Computed values

1. neutral Br atom interacting with a neutral Sr atom in vacuum, lowest electronic state found, relative to the separate atoms: scalar-relativistic ωB97M-V (remark: not checked against measurements) interatomic potential energy U(r) at r = 0.3 Å 8476.3 eV, interatomic potential energy U(r) at r = 0.35 Å 5733.2 eV, interatomic potential energy U(r) at r = 0.4 Å 3967.8 eV, interatomic potential energy U(r) at r = 0.45 Å 2854.6 eV, interatomic potential energy U(r) at r = 0.5 Å 2130.4 eV, interatomic potential energy U(r) at r = 0.6 Å 1152.2 eV
2. an isolated pair of neutral As and Ba atoms, lowest electronic state found, relative to the separate atoms: scalar-relativistic Hartree-Fock (remark: not checked against measurements) interatomic potential energy U(r) at r = 0.7 Å 897.3 eV, interatomic potential energy U(r) at r = 0.8 Å 545.8 eV, interatomic potential energy U(r) at r = 0.9 Å 342.6 eV, interatomic potential energy U(r) at r = 1 Å 225.0 eV, interatomic potential energy U(r) at r = 1.1 Å 152.8 eV, interatomic potential energy U(r) at r = 1.2 Å 105.6 eV
3. neutral He atom interacting with a neutral Bi atom in vacuum, lowest electronic state found, relative to the separate atoms: scalar-relativistic MP2 (remark: not checked against measurements; lacks spin-orbit coupling, which matters here) interatomic potential energy U(r) at r = 1.2 Å 13.22 eV, interatomic potential energy U(r) at r = 1.3 Å 9.127 eV, interatomic potential energy U(r) at r = 1.4 Å 6.491 eV, interatomic potential energy U(r) at r = 1.5 Å 4.786 eV, interatomic potential energy U(r) at r = 1.6 Å 3.681 eV, interatomic potential energy U(r) at r = 1.8 Å 2.495 eV
4. neutral Mg atom interacting with a neutral V atom in vacuum, lowest electronic state found, relative to the separate atoms: scalar-relativistic CCSD(T) (remark: not checked against measurements) interatomic potential energy U(r) at r = 0.15 Å 9676.4 eV, interatomic potential energy U(r) at r = 0.2 Å 5525.4 eV, interatomic potential energy U(r) at r = 0.25 Å 3472.0 eV, interatomic potential energy U(r) at r = 0.3 Å 2360.5 eV, interatomic potential energy U(r) at r = 0.35 Å 1657.9 eV, interatomic potential energy U(r) at r = 0.4 Å 1154.3 eV
5. neutral Co atom interacting with a neutral Cd atom in vacuum, lowest electronic state found, relative to the separate atoms: scalar-relativistic PBE0 (remark: not checked against measurements) interatomic potential energy U(r) at r = 0.3 Å 8216.0 eV, interatomic potential energy U(r) at r = 0.35 Å 5529.3 eV, interatomic potential energy U(r) at r = 0.4 Å 3845.3 eV, interatomic potential energy U(r) at r = 0.45 Å 2769.2 eV, interatomic potential energy U(r) at r = 0.5 Å 2023.2 eV, interatomic potential energy U(r) at r = 0.6 Å 1063.2 eV
6. neutral Ti atom interacting with a neutral Bi atom in vacuum, lowest electronic state found, relative to the separate atoms: scalar-relativistic r²SCAN (remark: not checked against measurements) interatomic potential energy U(r) at r = 0.3 Å 10224.2 eV, interatomic potential energy U(r) at r = 0.35 Å 6843.3 eV, interatomic potential energy U(r) at r = 0.4 Å 4691.2 eV, interatomic potential energy U(r) at r = 0.45 Å 3325.5 eV, interatomic potential energy U(r) at r = 0.5 Å 2428.6 eV, interatomic potential energy U(r) at r = 0.6 Å 1357.6 eV
7. neutral He atom interacting with a neutral Co atom in vacuum, lowest electronic state found, relative to the separate atoms: scalar-relativistic Hartree-Fock (remark: not checked against measurements) interatomic potential energy U(r) at r = 0.05 Å 10728.0 eV, interatomic potential energy U(r) at r = 0.07 Å 6764.8 eV, interatomic potential energy U(r) at r = 0.1 Å 3988.8 eV, interatomic potential energy U(r) at r = 0.125 Å 2805.4 eV, interatomic potential energy U(r) at r = 0.15 Å 2071.0 eV, interatomic potential energy U(r) at r = 0.2 Å 1221.3 eV
8. neutral Mn atom interacting with a neutral Cd atom in vacuum, lowest electronic state found, relative to the separate atoms: scalar-relativistic LDA (remark: not checked against measurements) interatomic potential energy U(r) at r = 1.3 Å 40.39 eV, interatomic potential energy U(r) at r = 1.4 Å 27.19 eV, interatomic potential energy U(r) at r = 1.5 Å 18.18 eV, interatomic potential energy U(r) at r = 1.6 Å 12.08 eV, interatomic potential energy U(r) at r = 1.8 Å 5.134 eV, interatomic potential energy U(r) at r = 2 Å 2.036 eV
9. neutral Pd atom interacting with a neutral Ir atom in vacuum, lowest electronic state found, relative to the separate atoms: scalar-relativistic MP2 (remark: not checked against measurements; lacks spin-orbit coupling, which matters here) interatomic potential energy U(r) at r = 1.1 Å 156.4 eV, interatomic potential energy U(r) at r = 1.2 Å 97.17 eV, interatomic potential energy U(r) at r = 1.3 Å 60.40 eV, interatomic potential energy U(r) at r = 1.4 Å 36.74 eV, interatomic potential energy U(r) at r = 1.5 Å 21.81 eV, interatomic potential energy U(r) at r = 1.6 Å 12.44 eV
10. neutral Se atom interacting with a neutral Pd atom in vacuum, lowest electronic state found, relative to the separate atoms: scalar-relativistic MP2 (remark: not checked against measurements) interatomic potential energy U(r) at r = 1.6 Å 6.469 eV, interatomic potential energy U(r) at r = 1.8 Å -0.031 eV, interatomic potential energy U(r) at r = 2 Å -2.240 eV
11. neutral Cl atom interacting with a neutral Os atom in vacuum, lowest electronic state found, relative to the separate atoms: scalar-relativistic LDA (remark: not checked against measurements) interatomic potential energy U(r) at r = 0.3 Å 7504.3 eV, interatomic potential energy U(r) at r = 0.35 Å 5021.4 eV, interatomic potential energy U(r) at r = 0.4 Å 3470.3 eV, interatomic potential energy U(r) at r = 0.45 Å 2443.6 eV, interatomic potential energy U(r) at r = 0.5 Å 1755.4 eV, interatomic potential energy U(r) at r = 0.6 Å 967.7 eV
12. neutral B atom interacting with a neutral Cu atom in vacuum, lowest electronic state found, relative to the separate atoms: scalar-relativistic PBE0 (remark: not checked against measurements) interatomic potential energy U(r) at r = 0.1 Å 10239.8 eV, interatomic potential energy U(r) at r = 0.125 Å 7123.5 eV, interatomic potential energy U(r) at r = 0.15 Å 5173.6 eV, interatomic potential energy U(r) at r = 0.2 Å 2943.7 eV, interatomic potential energy U(r) at r = 0.25 Å 1805.7 eV, interatomic potential energy U(r) at r = 0.3 Å 1181.5 eV
13. an isolated pair of neutral Al and Cs atoms, lowest electronic state found, relative to the separate atoms: scalar-relativistic r²SCAN (remark: not checked against measurements) interatomic potential energy U(r) at r = 0.6 Å 793.7 eV, interatomic potential energy U(r) at r = 0.7 Å 487.0 eV, interatomic potential energy U(r) at r = 0.8 Å 305.3 eV, interatomic potential energy U(r) at r = 0.9 Å 200.4 eV, interatomic potential energy U(r) at r = 1 Å 138.2 eV, interatomic potential energy U(r) at r = 1.1 Å 98.39 eV
14. neutral F atom interacting with a neutral Os atom in vacuum, lowest electronic state found, relative to the separate atoms: scalar-relativistic Hartree-Fock (remark: not checked against measurements) interatomic potential energy U(r) at r = 0.2 Å 10630.6 eV, interatomic potential energy U(r) at r = 0.25 Å 6546.8 eV, interatomic potential energy U(r) at r = 0.3 Å 4219.8 eV, interatomic potential energy U(r) at r = 0.35 Å 2804.4 eV, interatomic potential energy U(r) at r = 0.4 Å 1937.2 eV, interatomic potential energy U(r) at r = 0.45 Å 1380.7 eV
15. neutral O atom interacting with a neutral Zn atom in vacuum, lowest electronic state found, relative to the separate atoms: scalar-relativistic r²SCAN (remark: not checked against measurements) interatomic potential energy U(r) at r = 0.9 Å 50.22 eV, interatomic potential energy U(r) at r = 1 Å 28.84 eV, interatomic potential energy U(r) at r = 1.1 Å 15.61 eV, interatomic potential energy U(r) at r = 1.2 Å 7.608 eV, interatomic potential energy U(r) at r = 1.3 Å 2.926 eV, interatomic potential energy U(r) at r = 1.4 Å 0.326 eV
16. neutral Mg atom interacting with a neutral Te atom in vacuum, lowest electronic state found, relative to the separate atoms: scalar-relativistic PBE0 (remark: not checked against measurements) interatomic potential energy U(r) at r = 0.6 Å 697.8 eV, interatomic potential energy U(r) at r = 0.7 Å 434.5 eV, interatomic potential energy U(r) at r = 0.8 Å 269.3 eV, interatomic potential energy U(r) at r = 0.9 Å 167.1 eV, interatomic potential energy U(r) at r = 1 Å 106.1 eV, interatomic potential energy U(r) at r = 1.1 Å 69.36 eV
17. neutral Cs atom interacting with a neutral Bi atom in vacuum, lowest electronic state found, relative to the separate atoms: scalar-relativistic r²SCAN (remark: not checked against measurements; lacks spin-orbit coupling, which matters here) interatomic potential energy U(r) at r = 2 Å 10.46 eV, interatomic potential energy U(r) at r = 2.2 Å 4.920 eV, interatomic potential energy U(r) at r = 2.4 Å 2.211 eV, interatomic potential energy U(r) at r = 2.6 Å 0.955 eV, interatomic potential energy U(r) at r = 2.8 Å -0.091 eV, interatomic potential energy U(r) at r = 3 Å -0.645 eV
18. neutral Co atom interacting with a neutral Zn atom in vacuum, lowest electronic state found, relative to the separate atoms: scalar-relativistic ωB97M-V (remark: not checked against measurements) interatomic potential energy U(r) at r = 0.25 Å 8538.8 eV, interatomic potential energy U(r) at r = 0.3 Å 5534.3 eV, interatomic potential energy U(r) at r = 0.35 Å 3796.4 eV, interatomic potential energy U(r) at r = 0.4 Å 2583.6 eV, interatomic potential energy U(r) at r = 0.45 Å 1769.7 eV, interatomic potential energy U(r) at r = 0.5 Å 1244.2 eV
19. an isolated pair of neutral N and In atoms, lowest electronic state found, relative to the separate atoms: scalar-relativistic ωB97M-V (remark: not checked against measurements) interatomic potential energy U(r) at r = 0.45 Å 965.8 eV, interatomic potential energy U(r) at r = 0.5 Å 715.2 eV, interatomic potential energy U(r) at r = 0.6 Å 396.5 eV, interatomic potential energy U(r) at r = 0.7 Å 227.9 eV, interatomic potential energy U(r) at r = 0.8 Å 136.4 eV, interatomic potential energy U(r) at r = 0.9 Å 84.00 eV
20. an isolated pair of neutral H and Fe atoms, lowest electronic state found, relative to the separate atoms: scalar-relativistic LDA (remark: not checked against measurements) interatomic potential energy U(r) at r = 0.6 Å 32.29 eV, interatomic potential energy U(r) at r = 0.7 Å 17.68 eV, interatomic potential energy U(r) at r = 0.8 Å 9.379 eV, interatomic potential energy U(r) at r = 0.9 Å 4.349 eV, interatomic potential energy U(r) at r = 1 Å 1.223 eV, interatomic potential energy U(r) at r = 1.1 Å -0.700 eV
21. an isolated pair of neutral Ne and Sb atoms, lowest electronic state found, relative to the separate atoms: scalar-relativistic PBE0 (remark: not checked against measurements) interatomic potential energy U(r) at r = 1.8 Å 3.979 eV, interatomic potential energy U(r) at r = 2 Å 2.468 eV, interatomic potential energy U(r) at r = 2.2 Å 1.376 eV, interatomic potential energy U(r) at r = 2.4 Å 0.758 eV, interatomic potential energy U(r) at r = 2.6 Å 0.411 eV, interatomic potential energy U(r) at r = 2.8 Å 0.218 eV
22. neutral He atom interacting with a neutral Zn atom in vacuum, lowest electronic state found, relative to the separate atoms: scalar-relativistic r²SCAN (remark: not checked against measurements) interatomic potential energy U(r) at r = 0.6 Å 79.61 eV, interatomic potential energy U(r) at r = 0.7 Å 48.77 eV, interatomic potential energy U(r) at r = 0.8 Å 30.30 eV, interatomic potential energy U(r) at r = 0.9 Å 19.14 eV, interatomic potential energy U(r) at r = 1 Å 12.38 eV, interatomic potential energy U(r) at r = 1.1 Å 8.259 eV
23. neutral Ba atom interacting with a neutral Os atom in vacuum, lowest electronic state found, relative to the separate atoms: scalar-relativistic Hartree-Fock (remark: not checked against measurements; lacks spin-orbit coupling, which matters here) interatomic potential energy U(r) at r = 2 Å 4.028 eV, interatomic potential energy U(r) at r = 2.2 Å 2.194 eV
24. neutral Si atom interacting with a neutral Zn atom in vacuum, lowest electronic state found, relative to the separate atoms: scalar-relativistic Hartree-Fock (remark: not checked against measurements) interatomic potential energy U(r) at r = 0.2 Å 8020.4 eV, interatomic potential energy U(r) at r = 0.25 Å 5040.5 eV, interatomic potential energy U(r) at r = 0.3 Å 3296.9 eV, interatomic potential energy U(r) at r = 0.35 Å 2231.3 eV, interatomic potential energy U(r) at r = 0.4 Å 1548.6 eV, interatomic potential energy U(r) at r = 0.45 Å 1109.7 eV